Relaxed structures from a DFT study of the reaction N2H4 → NHNH2* + H* (dissociative adsorption) on bare monoclinic ZrO2(-111)

They can include metastable forms, forms that only their symmetry keeps from distorting, and reference structures, such as a clean host or a free molecule. Many lattices were held, and may come from another functional. Learned potentials proposed many of the starting structures, and made any amorphous part.

A slab (4 H, 2 N, 72 O and 36 Zr atoms), relaxed in r2SCAN+rVV10 with the first 36 atoms held:
114
Lattice="11.9703 0 0 -4.9808 11.1149 0 0 0 25" pbc="T T F"
O 8.003 3.232 6
O 2.352 6.937 6
O -3.298 10.642 6
O 10.682 0.442 6.446
O 5.031 4.147 6.446
O -0.619 7.852 6.446
O 4.436 0.532 6.537
O -1.214 4.237 6.537
O 5.106 7.942 6.537
O 8.232 0.659 6.927
Zr 9.528 2.347 6.899
O 2.582 4.364 6.927
Zr 3.877 6.052 6.899
O -3.069 8.069 6.927
Zr -1.773 9.757 6.899
O 1.8 2.027 7.142
O 8.12 5.732 7.142
O 2.47 9.437 7.142
Zr 3.832 2.599 7.155
Zr -1.819 6.304 7.155
Zr 4.501 10.009 7.155
Zr 6.307 0.128 7.431
Zr 0.589 0.353 7.428
Zr 0.657 3.833 7.431
Zr 6.909 4.058 7.428
Zr 6.976 7.538 7.431
Zr 1.258 7.763 7.428
O 5.876 2.143 7.948
O 0.226 5.848 7.948
O 6.546 9.553 7.948
O -0.562 2.257 8.149
O 5.758 5.962 8.149
O 0.108 9.667 8.149
O 8.593 3.098 8.498
O 2.943 6.803 8.498
O -2.708 10.508 8.498
O 3.779 2.961 9.139
O -1.878 6.668 9.141
O 4.447 10.364 9.142
O 6.696 0.216 9.511
O 1.039 3.921 9.512
O 7.368 7.625 9.516
O 0.24 0.299 9.74
O 6.563 4.009 9.74
O 0.913 7.716 9.738
Zr 5.541 2.068 10.05
Zr -0.122 5.782 10.063
Zr 6.218 9.474 10.051
O 4.249 0.475 10.193
O -1.405 4.172 10.199
O 4.922 7.882 10.202
Zr -0.279 2.293 10.285
Zr 6.045 6.001 10.29
Zr 0.394 9.703 10.289
Zr 8.614 3.606 10.519
Zr 2.968 7.314 10.517
Zr -2.684 11.021 10.515
O 9.736 1.721 10.608
O 4.092 5.428 10.611
O -1.556 9.14 10.619
Zr 8.451 0.123 10.76
Zr 2.794 3.831 10.753
Zr -2.829 7.527 10.783
O 1.774 1.899 11.06
O 8.094 5.598 11.084
O 2.447 9.303 11.077
O 7.293 1.975 11.302
O 1.651 5.685 11.29
O -3.999 9.383 11.306
O 4.56 2.934 11.675
O -1.094 6.63 11.675
O 5.233 10.348 11.675
O -0.256 2.796 12.311
O 6.066 6.513 12.317
O 0.433 10.249 12.307
O -2.413 11.085 12.649
O 8.898 3.643 12.659
O 3.258 7.355 12.662
O 8.114 0.052 12.868
O 2.459 3.757 12.856
O -3.176 7.462 12.901
Zr 1.427 1.849 13.374
Zr 7.679 2.067 13.38
Zr 7.748 5.546 13.379
Zr 2.022 5.773 13.362
Zr 2.097 9.253 13.376
Zr -3.624 9.495 13.379
O 0.889 7.579 13.619
O 0.213 0.173 13.676
Zr 4.503 3.308 13.655
O 6.533 3.877 13.657
Zr -1.158 7.017 13.742
Zr 5.172 10.71 13.658
O 5.764 1.546 13.926
Zr -1.194 3.55 13.907
O 0.107 5.238 13.901
Zr 5.131 7.261 13.913
O 6.419 8.951 13.9
Zr -0.532 10.978 13.894
O -1.756 9.149 14.249
O 9.546 1.668 14.287
O 3.888 5.369 14.283
O 3.305 1.76 14.368
O -2.365 5.42 14.403
O 3.965 9.165 14.38
O 0.331 2.666 14.814
O 6.652 6.366 14.819
O 0.963 10.036 14.823
N -0.712 7.265 16.062
H -0.325 8.208 16.109
H -0.019 6.604 16.412
H -2.46 6.414 16.464
N -1.947 7.229 16.795
H -1.77 7.126 17.789

A slab (4 H, 2 N, 72 O and 36 Zr atoms), relaxed in r2SCAN+rVV10 with the first 36 atoms held:
114
Lattice="11.9703 0 0 -4.9808 11.1149 0 0 0 25" pbc="T T F"
O 8.003 3.232 6
O 2.352 6.937 6
O -3.298 10.642 6
O 10.682 0.442 6.446
O 5.031 4.147 6.446
O -0.619 7.852 6.446
O 4.436 0.532 6.537
O -1.214 4.237 6.537
O 5.106 7.942 6.537
O 8.232 0.659 6.927
Zr 9.528 2.347 6.899
O 2.582 4.364 6.927
Zr 3.877 6.052 6.899
O -3.069 8.069 6.927
Zr -1.773 9.757 6.899
O 1.8 2.027 7.142
O 8.12 5.732 7.142
O 2.47 9.437 7.142
Zr 3.832 2.599 7.155
Zr -1.819 6.304 7.155
Zr 4.501 10.009 7.155
Zr 6.307 0.128 7.431
Zr 0.589 0.353 7.428
Zr 0.657 3.833 7.431
Zr 6.909 4.058 7.428
Zr 6.976 7.538 7.431
Zr 1.258 7.763 7.428
O 5.876 2.143 7.948
O 0.226 5.848 7.948
O 6.546 9.553 7.948
O -0.562 2.257 8.149
O 5.758 5.962 8.149
O 0.108 9.667 8.149
O 8.593 3.098 8.498
O 2.943 6.803 8.498
O -2.708 10.508 8.498
O 3.788 2.975 9.134
O 4.446 10.359 9.143
O -1.885 6.683 9.153
O 6.697 0.208 9.512
O 1.035 3.928 9.51
O 7.379 7.622 9.524
O 0.229 0.292 9.744
O 0.919 7.727 9.738
O 6.578 4.024 9.75
Zr 5.541 2.067 10.047
Zr -0.145 5.798 10.084
Zr 6.234 9.463 10.058
O 4.25 0.482 10.187
O -1.414 4.167 10.18
O 4.922 7.881 10.184
Zr -0.279 2.3 10.271
Zr 6.064 6.018 10.295
Zr 0.38 9.71 10.302
Zr 8.617 3.612 10.523
Zr 2.976 7.303 10.494
Zr -2.7 11.019 10.497
O 9.733 1.714 10.607
O 4.11 5.434 10.625
O -1.557 9.152 10.613
Zr 8.457 0.129 10.746
Zr 2.792 3.839 10.733
Zr -2.793 7.527 10.856
O 1.771 1.914 11.024
O 8.104 5.614 11.138
O 2.436 9.297 11.092
O 7.28 1.962 11.298
O 1.666 5.692 11.277
O -3.996 9.377 11.326
O 4.561 2.927 11.676
O -1.098 6.609 11.698
O 5.202 10.311 11.682
O -0.251 2.818 12.287
O 6.104 6.59 12.321
O 0.405 10.227 12.349
O 2.593 0.013 12.584
O 8.892 3.592 12.629
O 3.279 7.373 12.642
O 2.463 3.772 12.834
O 8.084 0.041 12.87
O -3.075 7.536 13.037
Zr 1.415 1.878 13.333
Zr 2.024 5.773 13.344
Zr 2.133 9.185 13.264
Zr 7.657 2.056 13.372
Zr 7.776 5.553 13.39
Zr -3.648 9.56 13.444
O 0.171 0.211 13.546
Zr 4.512 3.347 13.642
O 6.537 3.895 13.621
O 0.915 7.572 13.55
Zr 5.148 10.716 13.654
Zr -1.219 3.49 13.903
O 0.138 5.175 13.886
Zr 5.151 7.275 13.923
Zr -0.666 11.075 13.866
O 5.767 1.546 13.995
Zr -1.104 6.881 13.959
O 6.407 8.999 14.012
O 9.534 1.642 14.282
O 3.291 1.814 14.334
O 3.911 5.384 14.254
O 9.606 5.246 14.392
O 3.923 9.155 14.361
O -2.006 9.706 14.613
O 0.331 2.621 14.799
O 6.665 6.366 14.823
O 0.871 9.938 14.906
H 0.458 9.176 15.371
N -0.558 7.387 15.912
N -1.975 7.438 16.026
H -2.323 8.361 16.266
H -2.402 6.682 16.552
H -0.085 7.153 16.778

A slab (4 H, 2 N, 72 O and 36 Zr atoms), relaxed in r2SCAN+rVV10 with the first 36 atoms held:
114
Lattice="11.9703 0 0 -4.9808 11.1149 0 0 0 25" pbc="T T F"
O 8.003 3.232 6
O 2.352 6.937 6
O -3.298 10.642 6
O 10.682 0.442 6.446
O 5.031 4.147 6.446
O -0.619 7.852 6.446
O 4.436 0.532 6.537
O -1.214 4.237 6.537
O 5.106 7.942 6.537
O 8.232 0.659 6.927
Zr 9.528 2.347 6.899
O 2.582 4.364 6.927
Zr 3.877 6.052 6.899
O -3.069 8.069 6.927
Zr -1.773 9.757 6.899
O 1.8 2.027 7.142
O 8.12 5.732 7.142
O 2.47 9.437 7.142
Zr 3.832 2.599 7.155
Zr -1.819 6.304 7.155
Zr 4.501 10.009 7.155
Zr 6.307 0.128 7.431
Zr 0.589 0.353 7.428
Zr 0.657 3.833 7.431
Zr 6.909 4.058 7.428
Zr 6.976 7.538 7.431
Zr 1.258 7.763 7.428
O 5.876 2.143 7.948
O 0.226 5.848 7.948
O 6.546 9.553 7.948
O -0.562 2.257 8.149
O 5.758 5.962 8.149
O 0.108 9.667 8.149
O 8.593 3.098 8.498
O 2.943 6.803 8.498
O -2.708 10.508 8.498
O 3.779 2.958 9.141
O -1.87 6.676 9.142
O 4.443 10.379 9.13
O 6.694 0.219 9.511
O 1.045 3.925 9.51
O 7.363 7.615 9.513
O 0.241 0.307 9.735
O 6.568 4.01 9.74
O 0.914 7.714 9.739
Zr 5.543 2.065 10.051
Zr -0.114 5.778 10.051
Zr 6.212 9.484 10.062
O 4.252 0.473 10.207
O -1.408 4.182 10.167
O 4.922 7.874 10.199
Zr -0.28 2.294 10.285
Zr 6.046 5.998 10.287
Zr 0.4 9.707 10.29
Zr 8.619 3.616 10.516
Zr 2.969 7.316 10.516
Zr -2.687 11.002 10.516
O 9.75 1.733 10.638
O 4.084 5.428 10.598
O -1.546 9.132 10.615
Zr 8.46 0.119 10.762
Zr 2.801 3.841 10.75
Zr -2.855 7.546 10.769
O 1.785 1.891 11.06
O 8.103 5.605 11.087
O 2.446 9.305 11.076
O 7.3 1.983 11.306
O 1.643 5.685 11.304
O -3.985 9.385 11.273
O 5.176 10.311 11.64
O 4.57 2.947 11.677
O -1.091 6.631 11.689
O -0.207 2.932 12.283
O 6.052 6.465 12.315
O 0.438 10.23 12.316
O 8.915 3.657 12.663
O 3.252 7.35 12.659
O -2.359 11.058 12.673
O 8.128 0.061 12.888
O 2.47 3.758 12.858
O -3.187 7.494 12.879
O 0.177 0.216 13.253
Zr 1.456 1.837 13.292
Zr 7.686 2.082 13.381
Zr 7.751 5.567 13.386
Zr 2.028 5.769 13.382
Zr 2.117 9.255 13.382
Zr -3.623 9.516 13.412
O 0.891 7.579 13.644
Zr 4.511 3.306 13.658
O 6.55 3.89 13.696
Zr -1.138 7.022 13.665
O 6.398 8.943 13.747
Zr 5.183 10.72 13.667
O 5.763 1.552 13.914
Zr -1.189 3.558 13.887
Zr 5.118 7.274 13.888
Zr -0.501 10.964 13.912
O 0.133 5.235 13.987
O 9.544 1.71 14.295
O 3.896 5.37 14.283
O -1.712 9.069 14.293
O 3.3 1.756 14.368
O -2.338 5.465 14.367
O 3.979 9.142 14.389
O 0.286 2.507 14.796
O 6.669 6.436 14.82
O 1.023 10.072 14.82
H -0.211 0.872 15.55
N -4.29 10.184 15.76
N 6.483 11.009 15.758
H 7.397 9.25 16.058
H -3.616 10.537 16.438
H 6.053 10.998 16.682

A slab (4 H, 2 N, 72 O and 36 Zr atoms), relaxed in r2SCAN+rVV10 with the first 36 atoms held:
114
Lattice="11.9703 0 0 -4.9808 11.1149 0 0 0 25" pbc="T T F"
O 8.003 3.232 6
O 2.352 6.937 6
O -3.298 10.642 6
O 10.682 0.442 6.446
O 5.031 4.147 6.446
O -0.619 7.852 6.446
O 4.436 0.532 6.537
O -1.214 4.237 6.537
O 5.106 7.942 6.537
O 8.232 0.659 6.927
Zr 9.528 2.347 6.899
O 2.582 4.364 6.927
Zr 3.877 6.052 6.899
O -3.069 8.069 6.927
Zr -1.773 9.757 6.899
O 1.8 2.027 7.142
O 8.12 5.732 7.142
O 2.47 9.437 7.142
Zr 3.832 2.599 7.155
Zr -1.819 6.304 7.155
Zr 4.501 10.009 7.155
Zr 6.307 0.128 7.431
Zr 0.589 0.353 7.428
Zr 0.657 3.833 7.431
Zr 6.909 4.058 7.428
Zr 6.976 7.538 7.431
Zr 1.258 7.763 7.428
O 5.876 2.143 7.948
O 0.226 5.848 7.948
O 6.546 9.553 7.948
O -0.562 2.257 8.149
O 5.758 5.962 8.149
O 0.108 9.667 8.149
O 8.593 3.098 8.498
O 2.943 6.803 8.498
O -2.708 10.508 8.498
O 3.772 2.962 9.138
O -1.869 6.672 9.135
O 4.449 10.366 9.137
O 6.696 0.216 9.509
O 1.047 3.922 9.515
O 7.359 7.629 9.514
O 0.243 0.305 9.734
O 6.56 4.013 9.74
O 0.912 7.71 9.741
Zr 5.539 2.073 10.042
Zr 6.213 9.479 10.048
Zr -0.097 5.773 10.054
O 4.248 0.468 10.177
O -1.398 4.174 10.179
O 4.918 7.881 10.22
Zr -0.277 2.296 10.289
Zr 6.04 6.004 10.313
Zr 0.391 9.702 10.284
Zr 8.619 3.621 10.516
Zr 2.965 7.293 10.527
Zr -2.68 11.022 10.517
O 9.744 1.727 10.613
O 4.087 5.426 10.611
O -1.549 9.128 10.632
Zr 8.454 0.14 10.741
Zr -2.855 7.531 10.75
Zr 2.787 3.838 10.773
O 1.773 1.888 11.079
O 8.097 5.605 11.07
O 2.456 9.295 11.063
O 7.298 1.991 11.289
O 1.651 5.69 11.317
O -4 9.395 11.296
O 4.553 2.924 11.657
O -1.126 6.593 11.658
O 5.238 10.357 11.662
O -0.243 2.846 12.31
O 6.07 6.502 12.338
O 0.45 10.289 12.291
O 8.919 3.652 12.652
O 3.287 7.356 12.715
O -2.373 11.05 12.66
O 8.126 0.073 12.834
O 2.437 3.755 12.865
O -3.185 7.476 12.859
Zr 2.124 9.262 13.302
Zr 1.445 1.856 13.382
Zr 7.699 2.075 13.37
Zr 7.741 5.554 13.385
O 0.847 7.617 13.438
Zr -3.603 9.486 13.37
Zr 2.07 5.785 13.455
O 0.232 0.183 13.636
Zr 4.526 3.272 13.634
Zr -1.138 7.023 13.623
Zr 5.185 10.753 13.636
O 6.564 3.86 13.665
O 5.798 1.511 13.942
Zr -1.174 3.584 13.908
O 6.44 8.974 13.926
Zr -0.495 10.952 13.911
O 0.141 5.292 13.996
Zr 5.147 7.319 13.973
O 4.002 5.221 14.19
O 9.567 1.679 14.277
O -1.739 9.074 14.283
O 3.318 1.729 14.372
O -2.333 5.459 14.353
O 3.975 9.241 14.352
O 0.343 2.677 14.816
O 6.679 6.382 14.843
O 1.016 9.985 14.802
N 2.472 6.912 15.735
H 2.145 7.881 15.701
N 3.879 6.944 16.073
H 4.181 5.976 16.161
H 1.936 6.459 16.477
H 4.035 7.453 16.94

A slab (4 H, 2 N, 72 O and 36 Zr atoms), relaxed in r2SCAN+rVV10 with the first 36 atoms held:
114
Lattice="11.9703 0 0 -4.9808 11.1149 0 0 0 25" pbc="T T F"
O 8.003 3.232 6
O 2.352 6.937 6
O -3.298 10.642 6
O 10.682 0.442 6.446
O 5.031 4.147 6.446
O -0.619 7.852 6.446
O 4.436 0.532 6.537
O -1.214 4.237 6.537
O 5.106 7.942 6.537
O 8.232 0.659 6.927
Zr 9.528 2.347 6.899
O 2.582 4.364 6.927
Zr 3.877 6.052 6.899
O -3.069 8.069 6.927
Zr -1.773 9.757 6.899
O 1.8 2.027 7.142
O 8.12 5.732 7.142
O 2.47 9.437 7.142
Zr 3.832 2.599 7.155
Zr -1.819 6.304 7.155
Zr 4.501 10.009 7.155
Zr 6.307 0.128 7.431
Zr 0.589 0.353 7.428
Zr 0.657 3.833 7.431
Zr 6.909 4.058 7.428
Zr 6.976 7.538 7.431
Zr 1.258 7.763 7.428
O 5.876 2.143 7.948
O 0.226 5.848 7.948
O 6.546 9.553 7.948
O -0.562 2.257 8.149
O 5.758 5.962 8.149
O 0.108 9.667 8.149
O 8.593 3.098 8.498
O 2.943 6.803 8.498
O -2.708 10.508 8.498
O 3.772 2.961 9.138
O -1.872 6.666 9.136
O 4.447 10.359 9.138
O 6.695 0.213 9.51
O 1.046 3.919 9.514
O 7.359 7.627 9.514
O 0.244 0.302 9.736
O 6.561 4.014 9.739
O 0.913 7.712 9.738
Zr 5.54 2.071 10.041
Zr 6.214 9.476 10.049
Zr -0.098 5.773 10.053
O 4.25 0.469 10.187
O -1.394 4.174 10.193
O 4.92 7.879 10.226
Zr -0.275 2.292 10.289
Zr 6.04 6.002 10.314
Zr 0.393 9.702 10.285
Zr 8.618 3.616 10.514
Zr 2.965 7.296 10.529
Zr -2.68 11.018 10.52
O 9.742 1.724 10.603
O 4.086 5.427 10.612
O -1.554 9.13 10.62
Zr 8.454 0.135 10.744
Zr 2.788 3.837 10.77
Zr -2.853 7.533 10.753
O 1.777 1.888 11.078
O 8.098 5.602 11.073
O 2.453 9.293 11.072
O 7.3 1.99 11.288
O 1.649 5.692 11.309
O -4.002 9.39 11.3
O 4.556 2.929 11.652
O -1.11 6.616 11.659
O 5.243 10.361 11.661
O -0.25 2.808 12.316
O 6.067 6.488 12.345
O 0.434 10.255 12.301
O 8.924 3.648 12.651
O 3.273 7.356 12.724
O -2.387 11.048 12.664
O 8.124 0.068 12.834
O 2.44 3.752 12.867
O -3.183 7.466 12.86
Zr 2.112 9.261 13.328
Zr 1.445 1.845 13.383
Zr 7.701 2.068 13.369
Zr 7.753 5.544 13.38
Zr 2.065 5.777 13.445
Zr -3.615 9.473 13.379
O 0.862 7.604 13.528
Zr 4.534 3.272 13.626
Zr -1.137 7.012 13.63
Zr 5.19 10.739 13.637
O 0.233 0.172 13.667
O 6.572 3.854 13.666
O 5.793 1.51 13.914
Zr -1.177 3.567 13.909
O 0.125 5.266 13.941
O 6.428 8.951 13.919
Zr -0.506 10.952 13.914
Zr 5.141 7.249 13.993
O 4.038 5.238 14.158
O 9.566 1.673 14.282
O -1.747 9.07 14.288
O 3.319 1.734 14.376
O -2.332 5.453 14.363
O 3.971 9.252 14.369
O 0.351 2.678 14.821
O 6.694 6.368 14.848
O 1.012 10.022 14.81
N 2.397 6.353 15.844
H 3.257 8.175 15.926
N 3.554 7.204 16.045
H 2.674 5.421 16.142
H 1.619 6.663 16.427
H 3.914 7.096 16.991

A slab (4 H, 2 N, 72 O and 36 Zr atoms), relaxed in r2SCAN+rVV10 with the first 36 atoms held:
114
Lattice="11.9703 0 0 -4.9808 11.1149 0 0 0 25" pbc="T T F"
O 8.003 3.232 6
O 2.352 6.937 6
O -3.298 10.642 6
O 10.682 0.442 6.446
O 5.032 4.147 6.446
O -0.619 7.852 6.446
O 4.436 0.532 6.537
O -1.214 4.237 6.537
O 5.106 7.942 6.537
O 8.232 0.659 6.926
Zr 9.528 2.347 6.899
O 2.582 4.364 6.926
Zr 3.877 6.052 6.899
O -3.069 8.069 6.926
Zr -1.773 9.757 6.899
O 1.8 2.027 7.142
O 8.12 5.732 7.142
O 2.47 9.437 7.142
Zr 3.832 2.599 7.155
Zr -1.819 6.304 7.155
Zr 4.501 10.009 7.155
Zr 6.307 0.128 7.431
Zr 0.589 0.353 7.428
Zr 0.657 3.833 7.431
Zr 6.909 4.058 7.428
Zr 6.976 7.538 7.431
Zr 1.258 7.762 7.428
O 5.876 2.143 7.948
O 0.226 5.848 7.948
O 6.546 9.553 7.948
O -0.562 2.257 8.149
O 5.758 5.962 8.149
O 0.108 9.667 8.149
O 8.593 3.098 8.498
O 2.943 6.803 8.498
O -2.708 10.508 8.498
O 3.772 2.969 9.13
O -1.87 6.663 9.141
O 4.45 10.381 9.142
O 6.694 0.205 9.512
O 1.042 3.924 9.511
O 7.365 7.63 9.51
O 0.243 0.303 9.739
O 6.56 4.012 9.734
O 0.918 7.715 9.74
Zr 5.539 2.074 10.062
Zr -0.106 5.77 10.052
Zr 6.208 9.482 10.051
O 4.252 0.464 10.199
O -1.4 4.179 10.208
O 4.911 7.888 10.166
Zr -0.273 2.296 10.29
Zr 6.037 5.999 10.285
Zr 0.399 9.704 10.286
Zr 8.609 3.593 10.516
Zr 2.97 7.322 10.517
Zr -2.683 11.02 10.516
O 9.753 1.722 10.615
O 4.099 5.439 10.639
O -1.564 9.134 10.598
Zr -2.846 7.548 10.749
Zr 8.447 0.136 10.768
Zr 2.806 3.824 10.765
O 1.775 1.894 11.077
O 8.104 5.597 11.06
O 2.455 9.311 11.087
O 7.313 1.976 11.272
O 1.649 5.688 11.306
O -4.006 9.39 11.304
O 4.504 2.902 11.64
O -1.079 6.652 11.677
O 5.23 10.337 11.689
O -0.233 2.821 12.316
O 6.114 6.64 12.283
O 0.403 10.169 12.315
O 8.939 3.648 12.673
O 3.267 7.364 12.663
O -2.397 11.054 12.659
O 8.114 0.085 12.878
O 2.476 3.767 12.89
O -3.178 7.463 12.857
O 6.494 3.923 13.256
Zr 7.777 5.544 13.291
Zr 1.444 1.844 13.383
Zr 7.674 2.108 13.411
Zr 2.038 5.789 13.382
Zr 2.104 9.275 13.386
Zr -3.617 9.473 13.383
O 0.222 0.169 13.644
O 5.726 1.534 13.745
Zr 4.51 3.31 13.668
Zr -1.136 7.01 13.657
O 0.902 7.596 13.695
Zr 5.183 10.731 13.665
Zr -1.173 3.556 13.911
O 0.114 5.258 13.915
Zr 5.136 7.268 13.888
Zr -0.531 10.979 13.887
O 6.456 8.942 13.989
O 9.586 1.662 14.293
O 3.894 5.416 14.297
O -1.751 9.074 14.285
O 3.308 1.731 14.389
O -2.35 5.46 14.366
O 3.985 9.173 14.365
O 0.35 2.662 14.82
O 6.609 6.215 14.796
O 1.022 10.143 14.82
H 6.107 4.572 15.551
N 7.005 2.769 15.76
N 5.809 3.596 15.758
H 6.719 1.834 16.052
H 7.676 3.117 16.444
H 5.378 3.585 16.681

A slab (4 H, 2 N, 72 O and 36 Zr atoms), relaxed in r2SCAN+rVV10 with the first 36 atoms held:
114
Lattice="11.9703 0 0 -4.9808 11.1149 0 0 0 25" pbc="T T F"
O 8.003 3.232 6
O 2.352 6.937 6
O -3.298 10.642 6
O 10.682 0.442 6.446
O 5.031 4.147 6.446
O -0.619 7.852 6.446
O 4.436 0.532 6.537
O -1.214 4.237 6.537
O 5.106 7.942 6.537
O 8.232 0.659 6.927
Zr 9.528 2.347 6.899
O 2.582 4.364 6.927
Zr 3.877 6.052 6.899
O -3.069 8.069 6.927
Zr -1.773 9.757 6.899
O 1.8 2.027 7.142
O 8.12 5.732 7.142
O 2.47 9.437 7.142
Zr 3.832 2.599 7.155
Zr -1.819 6.304 7.155
Zr 4.501 10.009 7.155
Zr 6.307 0.128 7.431
Zr 0.589 0.353 7.428
Zr 0.657 3.833 7.431
Zr 6.909 4.058 7.428
Zr 6.976 7.538 7.431
Zr 1.258 7.763 7.428
O 5.876 2.143 7.948
O 0.226 5.848 7.948
O 6.546 9.553 7.948
O -0.562 2.257 8.149
O 5.758 5.962 8.149
O 0.108 9.667 8.149
O 8.593 3.098 8.498
O 2.943 6.803 8.498
O -2.708 10.508 8.498
O 3.775 2.954 9.141
O -1.883 6.654 9.14
O 4.447 10.37 9.134
O 6.692 0.211 9.515
O 1.042 3.926 9.514
O 7.367 7.624 9.514
O 0.231 0.304 9.742
O 6.568 4.013 9.734
O 0.919 7.72 9.737
Zr 5.54 2.067 10.044
Zr -0.109 5.781 10.038
Zr 6.233 9.476 10.056
O 4.259 0.472 10.238
O -1.393 4.175 10.225
O 4.926 7.875 10.184
Zr -0.259 2.294 10.319
Zr 6.04 5.997 10.287
Zr 0.375 9.713 10.324
Zr 8.62 3.614 10.516
Zr 2.979 7.298 10.486
Zr -2.707 11.021 10.528
O 9.748 1.72 10.632
O 4.09 5.427 10.614
O -1.568 9.138 10.581
Zr 8.457 0.135 10.735
Zr 2.782 3.81 10.774
Zr -2.861 7.563 10.776
O 1.789 1.897 11.059
O 8.096 5.601 11.087
O 2.451 9.294 11.079
O 7.299 1.982 11.29
O 1.656 5.693 11.296
O -3.999 9.402 11.308
O -1.07 6.678 11.642
O 4.584 2.967 11.659
O 5.188 10.295 11.652
O -0.235 2.817 12.342
O 6.071 6.524 12.321
O 0.422 10.129 12.381
O 3.259 7.379 12.633
O -2.33 11.041 12.649
O 8.882 3.649 12.657
O 8.1 0.033 12.85
O 2.465 3.761 12.88
O -3.193 7.473 12.881
Zr 2.171 9.193 13.255
O 0.169 0.208 13.428
Zr 7.67 2.044 13.371
Zr 7.768 5.558 13.372
Zr 2.066 5.777 13.371
Zr -3.546 9.501 13.496
Zr 1.386 1.868 13.567
Zr 4.548 3.338 13.623
Zr -1.094 6.976 13.617
Zr 5.187 10.73 13.611
O 6.565 3.862 13.711
O 0.136 5.233 13.823
O 0.989 7.578 13.824
O 5.773 1.464 13.878
Zr -1.233 3.598 13.88
Zr 5.169 7.285 13.924
Zr -0.679 10.997 13.944
O 6.464 9 13.978
O -1.5 8.909 14.132
O 9.543 1.646 14.259
O 3.387 1.845 14.337
O 3.934 5.402 14.266
O 3.974 9.155 14.344
O -2.334 5.453 14.364
O 6.679 6.388 14.819
O 0.235 2.774 14.903
O 1.021 10.07 14.969
N -2.678 10.635 15.301
H 0.763 9.282 15.463
N 1.573 0.699 15.65
H 0.652 0.503 16.034
H -2.507 10.039 16.113
H 2.083 1.297 16.296

A slab (4 H, 2 N, 72 O and 36 Zr atoms), relaxed in r2SCAN+rVV10 with the first 36 atoms held:
114
Lattice="11.9703 0 0 -4.9808 11.1149 0 0 0 25" pbc="T T F"
O 8.003 3.232 6
O 2.352 6.937 6
O -3.298 10.642 6
O 10.682 0.442 6.446
O 5.031 4.147 6.446
O -0.619 7.852 6.446
O 4.436 0.532 6.537
O -1.214 4.237 6.537
O 5.106 7.942 6.537
O 8.232 0.659 6.927
Zr 9.528 2.347 6.899
O 2.582 4.364 6.927
Zr 3.877 6.052 6.899
O -3.069 8.069 6.927
Zr -1.773 9.757 6.899
O 1.8 2.027 7.142
O 8.12 5.732 7.142
O 2.47 9.437 7.142
Zr 3.832 2.599 7.155
Zr -1.819 6.304 7.155
Zr 4.501 10.009 7.155
Zr 6.307 0.128 7.431
Zr 0.589 0.353 7.428
Zr 0.657 3.833 7.431
Zr 6.909 4.058 7.428
Zr 6.976 7.538 7.431
Zr 1.258 7.763 7.428
O 5.876 2.143 7.948
O 0.226 5.848 7.948
O 6.546 9.553 7.948
O -0.562 2.257 8.149
O 5.758 5.962 8.149
O 0.108 9.667 8.149
O 8.593 3.098 8.498
O 2.943 6.803 8.498
O -2.708 10.508 8.498
O 3.774 2.946 9.139
O -1.883 6.664 9.142
O 4.445 10.366 9.139
O 6.694 0.211 9.519
O 1.043 3.923 9.509
O 7.368 7.621 9.517
O 0.235 0.303 9.736
O 6.568 4.01 9.739
O 0.921 7.725 9.739
Zr 5.542 2.062 10.048
Zr -0.115 5.784 10.038
Zr 6.232 9.475 10.063
O 4.257 0.469 10.24
O -1.4 4.178 10.202
O 4.928 7.878 10.196
Zr -0.274 2.294 10.286
Zr 6.049 5.998 10.292
Zr 0.378 9.716 10.336
Zr 8.618 3.611 10.522
Zr 2.976 7.303 10.49
Zr -2.703 10.997 10.519
O 9.743 1.721 10.613
O 4.091 5.429 10.599
O -1.567 9.134 10.581
Zr 8.458 0.132 10.747
Zr 2.795 3.832 10.751
Zr -2.865 7.561 10.795
O 1.776 1.889 11.071
O 8.102 5.597 11.09
O 2.455 9.296 11.086
O 7.296 1.975 11.301
O 1.654 5.697 11.29
O -3.999 9.399 11.314
O -1.072 6.666 11.649
O 4.579 2.959 11.658
O 5.208 10.321 11.666
O -0.25 2.823 12.3
O 6.067 6.505 12.321
O 0.422 10.135 12.388
O 3.258 7.372 12.635
O -2.352 11.056 12.644
O 8.893 3.628 12.661
O 2.475 3.766 12.842
O 8.102 0.033 12.863
O -3.2 7.459 12.899
Zr 2.158 9.189 13.266
Zr 1.417 1.858 13.357
Zr 7.662 2.041 13.383
Zr 7.776 5.545 13.381
Zr 2.066 5.771 13.374
O 0.196 0.195 13.524
Zr -3.547 9.509 13.548
Zr 4.531 3.315 13.632
Zr -1.094 6.95 13.624
Zr 5.19 10.713 13.638
O 6.553 3.854 13.691
O 0.147 5.202 13.842
O 0.984 7.562 13.818
O 5.74 1.478 13.899
Zr -1.205 3.543 13.901
Zr 5.17 7.27 13.925
O 6.452 8.977 13.959
Zr -0.707 10.99 13.977
O -1.486 8.908 14.073
O 9.55 1.645 14.269
O 3.309 1.823 14.335
O 3.927 5.38 14.264
O 3.968 9.148 14.348
O -2.322 5.417 14.368
O 0.32 2.654 14.806
O 6.677 6.369 14.819
O 1.035 10.083 14.964
N -2.622 10.547 15.379
H 0.837 9.357 15.566
H 0.779 0.574 15.919
H -2.319 9.764 15.958
H 2.21 1.247 16.227
N 1.709 0.363 16.272
